With LAK on r2SCAN geometries, we obtain for an O atom (bonded to 2 Ga; to 3 Ga without the defect; 3.18 Å from the defect) at interstitial H (charge -1; as a hydroxyl; nearest metals Ga at 2.5 Å, Ga at 2.5 Å, Ga at 2.7 Å, Ga at 2.9 Å and Ga at 3.1 Å) in Ga₂O₃ (amorphous) (remark: such values missed their lab check; a learned potential made the glass; metals trap two of the electrons) a quadrupole coupling C_Q of ¹⁷O of 4.96 MHz.
With HSE06 on r2SCAN geometries, we obtain for an O atom (bonded to 2 Ga and 1 Zn; 3.30 Å from the defect) at an O vacancy (charge 0; the missing O was bonded to 3 Ga and 1 Zn; nearest metals Ga at 1.6 Å, Ga at 1.8 Å, Ga at 2.1 Å, Zn at 2.7 Å and Ga at 3.5 Å) in a-GaZnO (Ga:Zn = 5:1) (remark: such values missed their lab check; a learned potential made the glass) a quadrupole coupling C_Q of ¹⁷O of 4.78 MHz.
Calculations on an O atom (bonded to 3 In and 2 Zn at 2.00 to 2.54 Å) in a-InZnO (In:Zn = 2:1) (defect-free, quenched sample 5) with DFT (r2SCAN) (remark: such values missed their lab check; a learned potential made the glass) yield a quadrupole coupling C_Q of ¹⁷O of 2.69 MHz and a field-gradient asymmetry η of 0.70.
With DFT (r2SCAN), we obtain for an O atom (bonded to 2 In and 1 Ga at 1.86 to 2.12 Å) in a-InGaO (In:Ga = 1:2) (defect-free, quenched sample 6) (remark: such values missed their lab check; a learned potential made the glass) a quadrupole coupling C_Q of ¹⁷O of 5.46 MHz and a field-gradient asymmetry η of 0.08.
Calculations on an O atom (bonded to 2 In and 3 Zn at 1.99 to 2.29 Å) in a-InZnO (In:Zn = 1:2) (defect-free, quenched sample 4) with HSE06 on r2SCAN geometries (remark: such values missed their lab check; a learned potential made the glass) yield a quadrupole coupling C_Q of ¹⁷O of -2.66 MHz.
With DFT (r2SCAN), we obtain for an O atom (bonded to 2 Ga and 1 Zn; 3.73 Å from the defect) at an O vacancy (charge +2; the missing O was bonded to 3 Ga and 1 Zn; nearest metals Ga at 2.4 Å, Ga at 2.4 Å, Ga at 2.5 Å, Zn at 2.7 Å and Zn at 3.0 Å) in a-GaZnO (Ga:Zn = 2:1) (remark: such values missed their lab check; a learned potential made the glass; includes a lasting rearrangement of the glass) a quadrupole coupling C_Q of ¹⁷O of 5.37 MHz and a field-gradient asymmetry η of 0.16.
With HSE06 on r2SCAN geometries, we obtain for an O atom (bonded to 1 In, 1 Ga and 2 Zn at 1.85 to 2.30 Å) in a-InGaZnO (In:Ga:Zn = 2:3:1) (defect-free, quenched sample 5) (remark: such values missed their lab check; a learned potential made the glass) a quadrupole coupling C_Q of ¹⁷O of 3.36 MHz.
With LAK on r2SCAN geometries, we obtain for an O atom (bonded to 2 In and 1 Zn; 3.46 Å from the defect) at an O vacancy holding two H (charge 0; as two H on metals; the missing O was bonded to 2 In and 1 Ga; nearest metals In at 1.8 Å, In at 2.1 Å, Ga at 2.9 Å, In at 3.2 Å and In at 3.5 Å) in a-InGaZnO (In:Ga:Zn = 10:1:1) (remark: such values missed their lab check; a learned potential made the glass) a quadrupole coupling C_Q of ¹⁷O of 3.89 MHz.
Calculations on an O atom (bonded to 2 In and 2 Zn; 3.29 Å from the defect) at interstitial H (charge -1; as H on metal; nearest metals Zn at 1.6 Å, Zn at 1.7 Å, In at 3.3 Å, Zn at 3.5 Å and In at 3.6 Å) in a-InZnO (In:Zn = 1:1) with DFT (r2SCAN) (remark: such values missed their lab check; a learned potential made the glass; usually not the lowest form at this charge) yield a quadrupole coupling C_Q of ¹⁷O of 2.93 MHz and a field-gradient asymmetry η of 0.46.
Calculations on an O atom (bonded to 1 In and 3 Zn; 3.41 Å from the defect) at interstitial H (charge -1; as a hydroxyl; nearest metals Zn at 2.5 Å, Zn at 2.6 Å, Zn at 2.7 Å, Zn at 2.7 Å and Zn at 2.8 Å) in a-InZnO (In:Zn = 1:3) with HSE06 on r2SCAN geometries (remark: such values missed their lab check; a learned potential made the glass; it may ionize in a larger cell; metals trap two of the electrons, and in HSE06 such forms are almost never as stable as charge +1; includes a lasting rearrangement of the glass; the sign means little, as η is near 1) yield a quadrupole coupling C_Q of ¹⁷O of -1.83 MHz.
With DFT (r2SCAN), we obtain for an O atom (bonded to 1 In, 1 Ga and 2 Zn; to 1 In and 3 Zn without the defect; 3.46 Å from the defect) at an O vacancy holding one H (charge -1; as H on metal; the missing O was bonded to 4 Zn; nearest metals Zn at 1.8 Å, Zn at 1.9 Å, Zn at 2.1 Å, Zn at 2.1 Å and Ga at 3.5 Å) in a-InGaZnO (In:Ga:Zn = 5:1:6) (remark: such values missed their lab check; a learned potential made the glass; it may ionize in a larger cell; metals trap two of the electrons, and in HSE06 such forms are almost never as stable as charge +1; the sign means little, as η is near 1) a quadrupole coupling C_Q of ¹⁷O of 2.29 MHz and a field-gradient asymmetry η of 0.90.
With DFT (r2SCAN), we obtain for an O atom (bonded to 3 Ga; 2.60 Å from the defect) at interstitial H (charge +1; as a hydroxyl; nearest metals Ga at 2.3 Å, In at 2.6 Å, Ga at 2.7 Å, In at 2.9 Å and In at 2.9 Å) in a-InGaO (In:Ga = 1:5) (remark: such values missed their lab check; a learned potential made the glass) a quadrupole coupling C_Q of ¹⁷O of 5.62 MHz and a field-gradient asymmetry η of 0.76.
With DFT (r2SCAN), we obtain for an O atom (bonded to 1 In, 1 Ga and 2 Zn; 2.93 Å from the defect) at an O vacancy with one H 4.0 Å away (charge -1; as H on metal; the missing O was bonded to 2 In and 2 Zn; the metals nearest to the vacant site are Ga at 1.6 Å, In at 1.6 Å, Zn at 2.1 Å, Ga at 3.2 Å and Zn at 3.4 Å) in a-InGaZnO (In:Ga:Zn = 3:1:1) (remark: such values missed their lab check; a learned potential made the glass; it may ionize in a larger cell; metals trap two of the electrons, and in HSE06 such forms are almost never as stable as charge +1; the sign means little, as η is near 1) a quadrupole coupling C_Q of ¹⁷O of 2.56 MHz and a field-gradient asymmetry η of 0.94.
With HSE06 on r2SCAN geometries, we obtain for an O atom (bonded to 1 Ga and 3 Zn; 2.59 Å from the defect) at an O vacancy (charge +2; the missing O was bonded to 1 Ga and 2 Zn; nearest metals Zn at 2.0 Å, Zn at 2.7 Å, Ga at 2.7 Å, Zn at 2.8 Å and Zn at 3.0 Å) in a-GaZnO (Ga:Zn = 1:5) (remark: such values missed their lab check; a learned potential made the glass; includes a lasting rearrangement of the glass) a quadrupole coupling C_Q of ¹⁷O of 3.35 MHz.
Calculations on an O atom (bonded to 2 Ga and 2 Zn; to 2 Ga and 1 Zn without the defect; 3.93 Å from the defect) at interstitial H (charge -1; as a hydroxyl; nearest metals Ga at 2.4 Å, Zn at 2.5 Å, Zn at 2.5 Å, Zn at 2.7 Å and Zn at 2.7 Å) in a-GaZnO (Ga:Zn = 1:2) with DFT (r2SCAN) (remark: such values missed their lab check; a learned potential made the glass; metals trap two of the electrons, and in HSE06 such forms are almost never as stable as charge +1; includes a lasting rearrangement of the glass) yield a quadrupole coupling C_Q of ¹⁷O of 2.99 MHz and a field-gradient asymmetry η of 0.58.
With DFT (r2SCAN), we obtain for an O atom (bonded to 4 Zn; 3.16 Å from the defect) at an O vacancy holding one H (charge -1; as H on metal; the missing O was bonded to 1 Ga and 2 Zn; nearest metals Ga at 1.8 Å, Zn at 1.9 Å, Zn at 2.5 Å, Ga at 2.9 Å and Zn at 3.4 Å) in amorphous In-Ga-Zn oxide (In:Ga:Zn = 1:3:6) (remark: such values missed their lab check; a learned potential made the glass; it may ionize in a larger cell; metals trap two of the electrons, and in HSE06 such forms are almost never as stable as charge +1; the sign means little, as η is near 1) a quadrupole coupling C_Q of ¹⁷O of -1.49 MHz and a field-gradient asymmetry η of 0.98.
Calculations on an O atom (bonded to 1 In, 1 Ga and 2 Zn; 3.12 Å from the defect) at interstitial H (charge -1; as a hydroxyl; nearest metals Zn at 2.4 Å, Ga at 2.4 Å, In at 2.6 Å, In at 2.8 Å and Zn at 3.0 Å) in amorphous In-Ga-Zn oxide (In:Ga:Zn = 2:1:3) with DFT (r2SCAN) (remark: such values missed their lab check; a learned potential made the glass; metals trap two of the electrons, and in HSE06 such forms are almost never as stable as charge +1) yield a quadrupole coupling C_Q of ¹⁷O of 3.52 MHz and a field-gradient asymmetry η of 0.71.
With DFT (r2SCAN), we obtain for an O atom (bonded to 4 In at 2.07 to 2.28 Å) in amorphous In-Ga oxide (In:Ga = 2:1) (defect-free, quenched sample 8) (remark: such values missed their lab check; a learned potential made the glass) a quadrupole coupling C_Q of ¹⁷O of 1.52 MHz and a field-gradient asymmetry η of 0.75.
With HSE06 on r2SCAN geometries, we obtain for an O atom (bonded to 1 In, 1 Ga and 2 Zn at 1.86 to 2.34 Å) in a-InGaZnO (In:Ga:Zn = 1:2:1) (defect-free, quenched sample 6) (remark: such values missed their lab check; a learned potential made the glass) a quadrupole coupling C_Q of ¹⁷O of 2.42 MHz.
Calculations on an O atom (bonded to 4 In; 2.51 Å from the defect) at interstitial H (charge -1; as H on metal; nearest metals In at 1.9 Å, In at 2.0 Å, In at 2.8 Å, In at 3.3 Å and In at 3.6 Å) in In₂O₃ (amorphous) with LAK on r2SCAN geometries (remark: such values missed their lab check; a learned potential made the glass; usually not the lowest form at this charge) yield a quadrupole coupling C_Q of ¹⁷O of 2.77 MHz.
With DFT (r2SCAN), we obtain for an O atom (bonded to 1 In, 1 Ga and 1 Zn; 2.74 Å from the defect) at an O vacancy (charge 0; the missing O was bonded to 2 In and 2 Zn; nearest metals Zn at 1.8 Å, In at 1.9 Å, Zn at 2.1 Å, In at 2.4 Å and Ga at 3.4 Å) in a-InGaZnO (In:Ga:Zn = 4:2:3) (remark: such values missed their lab check; a learned potential made the glass) a quadrupole coupling C_Q of ¹⁷O of 4.31 MHz and a field-gradient asymmetry η of 0.52.
With HSE06 on r2SCAN geometries, we obtain for an O atom (bonded to 1 Ga and 2 Zn; 3.47 Å from the defect) at an O vacancy (charge 0; the missing O was bonded to 4 Zn; nearest metals Zn at 1.8 Å, Zn at 1.8 Å, Zn at 1.9 Å, Zn at 3.0 Å and Ga at 3.3 Å) in a-GaZnO (Ga:Zn = 1:1) (remark: such values missed their lab check; a learned potential made the glass) a quadrupole coupling C_Q of ¹⁷O of 3.93 MHz.
With DFT (r2SCAN), we obtain for an O atom (bonded to 3 In and 1 Zn; 2.97 Å from the defect) at an O vacancy (charge 0; the missing O was bonded to 3 In; nearest metals In at 1.9 Å, In at 1.9 Å, In at 2.3 Å, Zn at 3.5 Å and Zn at 3.5 Å) in a-InGaZnO (In:Ga:Zn = 3:1:2) (remark: such values missed their lab check; a learned potential made the glass) a quadrupole coupling C_Q of ¹⁷O of -2.72 MHz and a field-gradient asymmetry η of 0.56.
Calculations on an O atom (bonded to 1 In and 2 Ga; 2.74 Å from the defect) at an O vacancy holding one H (charge -1; as H on metal; the missing O was bonded to 2 In and 2 Ga; nearest metals Ga at 2.3 Å, In at 2.3 Å, Ga at 2.5 Å, In at 2.7 Å and Ga at 2.8 Å) in amorphous In-Ga oxide (In:Ga = 1:1) with HSE06 on r2SCAN geometries (remark: such values missed their lab check; a learned potential made the glass; it may ionize in a larger cell; metals trap two of the electrons, and in HSE06 such forms are almost never as stable as charge +1) yield a quadrupole coupling C_Q of ¹⁷O of 6.61 MHz.
Calculations on an O atom (bonded to 2 In and 1 Ga; 2.57 Å from the defect) at an O vacancy with one H 2.6 Å away (charge -1; as H on metal; the missing O was bonded to 2 In and 1 Zn; the metals nearest to the vacant site are In at 1.5 Å, In at 1.9 Å, Zn at 3.3 Å, Zn at 3.4 Å and Zn at 3.5 Å) in low-density amorphous InGaZnO₄ (5.53 g/cm³) with HSE06 on r2SCAN geometries (remark: such values missed their lab check; a learned potential made the glass; the structure isn't a minimum in HSE06; metals trap two of the electrons, and in HSE06 such forms are almost never as stable as charge +1) yield a quadrupole coupling C_Q of ¹⁷O of 5.95 MHz.
With DFT (r2SCAN), we obtain for an O atom (bonded to 3 In at 2.10 to 2.18 Å) in amorphous In-Ga-Zn oxide (In:Ga:Zn = 2:1:2) (defect-free, quenched sample 5) (remark: such values missed their lab check; a learned potential made the glass) a quadrupole coupling C_Q of ¹⁷O of 3.98 MHz and a field-gradient asymmetry η of 0.58.
With HSE06 on r2SCAN geometries, we obtain for an O atom (bonded to 2 In and 1 Ga; to 3 In and 1 Ga without the defect; 2.47 Å from the defect) at interstitial H (charge -1; as H on metal; nearest metals In at 1.8 Å, Ga at 1.9 Å, Ga at 2.3 Å, In at 2.6 Å and Ga at 3.7 Å) in a-InGaZnO (In:Ga:Zn = 3:2:1) (remark: such values missed their lab check; a learned potential made the glass; usually not the lowest form at this charge; includes a lasting rearrangement of the glass) a quadrupole coupling C_Q of ¹⁷O of 4.29 MHz.
With HSE06 on r2SCAN geometries, we obtain for an O atom (bonded to 2 In and 2 Zn; 3.79 Å from the defect) at an O vacancy holding one H (charge +1; as H on metal; the missing O was bonded to 1 In and 3 Zn; nearest metals Zn at 2.0 Å, Zn at 2.2 Å, In at 2.6 Å, Zn at 2.7 Å and Zn at 3.2 Å) in a-InZnO (In:Zn = 1:5) (remark: such values missed their lab check; a learned potential made the glass) a quadrupole coupling C_Q of ¹⁷O of -1.85 MHz.
With DFT (r2SCAN), we obtain for an O atom (bonded to 4 In at 2.21 to 2.29 Å) in amorphous In-Zn oxide (In:Zn = 5:1) (defect-free, quenched sample 7) (remark: such values missed their lab check; a learned potential made the glass) a quadrupole coupling C_Q of ¹⁷O of 2.54 MHz and a field-gradient asymmetry η of 0.36.
With DFT (r2SCAN), we obtain for an O atom (bonded to 1 In and 2 Ga; 3.26 Å from the defect) at interstitial H (charge -1; as a hydroxyl; nearest metals Ga at 2.5 Å, Ga at 2.6 Å, In at 2.8 Å, Ga at 2.8 Å and Ga at 3.6 Å) in a-InGaZnO (In:Ga:Zn = 1:4:1) (remark: such values missed their lab check; a learned potential made the glass; metals trap two of the electrons, and in HSE06 such forms are almost never as stable as charge +1) a quadrupole coupling C_Q of ¹⁷O of 5.28 MHz and a field-gradient asymmetry η of 0.52.
Calculations on an O atom (bonded to 2 In and 2 Zn at 1.97 to 2.31 Å) in amorphous In-Ga-Zn oxide (In:Ga:Zn = 4:1:1) (defect-free, quenched sample 5) with DFT (r2SCAN) (remark: such values missed their lab check; a learned potential made the glass) yield a quadrupole coupling C_Q of ¹⁷O of -2.90 MHz and a field-gradient asymmetry η of 0.62.
With HSE06 on r2SCAN geometries, we obtain for an O atom (bonded to 3 In and 1 Ga; 3.79 Å from the defect) at interstitial H (charge +1; as a hydroxyl; nearest metals In at 2.5 Å, In at 2.5 Å, Ga at 2.5 Å, Ga at 2.5 Å and In at 2.9 Å) in a-InGaZnO (In:Ga:Zn = 2:1:1) (remark: such values missed their lab check; a learned potential made the glass) a quadrupole coupling C_Q of ¹⁷O of 2.94 MHz.